{"compound": "Zn3Mg2S4Se", "space_group": "Cm", "system": "neutral V_{Zn} (next to 4 S), calculated in a cell of 30 atoms", "method": "WC", "remark": "doubtful: the moment doesn't fit the electron count, so bands are partly filled on this k-mesh", "total spin magnetic moment of the cell [μ_B]": 1.631, "largest on-site spin moment [μ_B]": 0.356}
{"compound": "SnPbS2", "space_group": "P3m1", "system": "In_{Pb}, 1/9 substitution", "method": "LDA", "calculated E_LUMO − E_HOMO [eV]": 0.000}
{"compound": "HgCu2GeS2Se2(1 1 0) surface", "space_group": "Fmm2", "system": "11.2 Å thick film", "method": "r²SCAN", "specific surface energy [J m⁻²]": 0.55}
{"compound": "ScZrRuGa", "space_group": "P4mm", "system": "(110) surface, 6.9 Å film", "method": "PBEsol", "N(E) within ~0.2 eV of E_F [states/eV per atom]": 0.820}
{"compound": "Ti6Hf2C5", "space_group": "Cm", "system": "neutral Ti_{Hf} (4-fold site), pure-element reservoirs, 26-atom supercell", "method": "PET-OMat-S (machine-learned potential)", "energy of formation [eV]": -0.04}
{"compound": "Co2Ge", "space_group": "P4/nmm", "system": "(001) surface, 17.5 Å film", "method": "rev-vdW-DF2", "remark": "doubtful: it includes the strain energy of another functional's geometry", "specific surface energy [J m⁻²]": 1.36}
{"compound": "LuFr3F6", "space_group": "I4/m", "system": "neutral V_{Fr} (6-fold site), calculated in a cell of 30 atoms", "method": "PBEsol", "calculated width of the largest electronic gap close to E_F [eV]": 5.391, "calculated E_LUMO − E_HOMO [eV]": 0.000}
{"compound": "MoWTa2Se8", "space_group": "P1", "method": "rVV10", "N(E) within ~0.4 eV of E_F [states/eV per atom]": 0.545}